DFT results

crystal; symmetry; case; functional; result; observed
Al₂As₃BiIn₂; #160; -; DFT-PBEsol; "density 5.405 g/cm³; mean distance to the nearest neighbour 2.566 Å; lattice constant a 4.241 Å; lattice constant c 42.44 Å; mean distance from the Bi site to its 4 nearest neighbours 2.786 Å"; -
AsBGaSb; #156; -; DFT-PBEsol; "density 5.926 g/cm³; mean distance to the nearest neighbour 2.263 Å; lattice constant a 3.314 Å; lattice constant c 8.169 Å; mean distance from the B site to its 4 nearest neighbours 2.101 Å"; -
NiAs-type MoN; -; -; DFT-PBE; "density 8.997 g/cm³; mean distance to the nearest neighbour 2.175 Å; lattice constant a 2.918 Å; lattice constant c 5.503 Å; mean distance from the Mo site to its 6 nearest neighbours 2.175 Å"; MoN (hexagonal): density 9.2 g/cm³ (298 K)
As₃KZn₄; #123; -; DFT (r2SCAN); "density 5.016 g/cm³; mean distance to the nearest neighbour 2.643 Å; lattice constant a 4.125 Å; lattice constant c 10.22 Å; mean distance from the K site to its 20 nearest neighbours 3.867 Å"; -
In₂NP; #156; -; DFT-PBEsol; "density 5.713 g/cm³; mean distance to the nearest neighbour 2.293 Å; lattice constant a 3.831 Å; lattice constant c 18.84 Å; mean distance from the In site to its first shell of neighbours 2.346 Å"; -
AuBi4; P4/nbm; -; DFT-PBE; "density 11.40 g/cm³; mean distance to the nearest neighbour 3.047 Å; lattice constant a 6.897 Å; lattice constant c 6.326 Å; mean distance from the Au site to its 8 nearest neighbours 3.047 Å"; -
F₄K₂OSe; #63; -; DFT (r2SCAN); "density 3.204 g/cm³; mean distance to the nearest neighbour 2.080 Å; lattice constant a 6.033 Å; lattice constant b 13.20 Å; lattice constant c 6.487 Å; mean distance from the Se site to its first shell of neighbours 1.616 Å"; -
KNbO₃; #38; started as Amm2; DFT-PBE; "density 4.451 g/cm³; mean distance to the nearest neighbour 2.076 Å; lattice constant a 3.983 Å; lattice constant b 5.790 Å; lattice constant c 5.824 Å; shortest distance from Nb to another atom 1.871 Å"; density 4.59 g/cm³ (298 K), a = 4.007 Å (perovskite, on the paper's own axes)
γ''-NbNi₃; -; -; DFT-PBEsol; "density 9.383 g/cm³; mean distance to the nearest neighbour 2.538 Å; lattice constant a 3.590 Å; lattice constant c 7.388 Å; mean distance from the Nb site to its 12 nearest neighbours 2.563 Å"; a = 3.624, c = 7.406 Å (γ'' (body-centred tetragonal))
Mo₃NbS₈; #187; -; r2SCAN+D3(BJ); "density 4.844 g/cm³; mean distance to the nearest neighbour 2.417 Å; lattice constant a 3.209 Å; lattice constant c 24.49 Å; mean distance from the Nb site to its 6 nearest neighbours 2.442 Å"; -
Ca₂O₆PbSn; #123; -; DFT-PBEsol; "density 5.997 g/cm³; mean distance to the nearest neighbour 2.193 Å; lattice constant a 4.108 Å; lattice constant c 8.237 Å; mean distance from the Sn site to its 6 nearest neighbours 2.034 Å"; -
Ga₃N₂Sb; #186; -; DFT-PBEsol; "density 6.200 g/cm³; mean distance to the nearest neighbour 2.077 Å; lattice constant a 3.156 Å; lattice constant c 22.29 Å; mean distance from the Sb site to its 4 nearest neighbours 3.047 Å"; -
O₃PbTi; #38; -; DFT-PBEsol; "density 8.152 g/cm³; mean distance to the nearest neighbour 1.988 Å; lattice constant a 3.892 Å; lattice constant b 5.586 Å; lattice constant c 5.680 Å; shortest distance from Pb to another atom 2.442 Å"; O3PbTi (P4mm): density 7.9 g/cm³ (single crystal)
HfLiMg₁₄; #38; -; DFT-PBEsol; "density 2.473 g/cm³; mean distance to the nearest neighbour 3.084 Å; lattice constant a 10.08 Å; lattice constant b 6.395 Å; lattice constant c 10.95 Å; mean distance from the Hf site to its 12 nearest neighbours 3.124 Å"; -
RuTl₂; #141; -; DFT-PBE; "density 11.13 g/cm³; mean distance to the nearest neighbour 2.693 Å; lattice constant a 5.378 Å; lattice constant c 10.52 Å; mean distance from the Tl site to its 10 nearest neighbours 3.414 Å"; -
FNZr; #216; -; DFT-PBEsol; "density 6.029 g/cm³; lattice constant a 5.154 Å; mean distance from the Zr site to its 8 nearest neighbours 2.232 Å"; -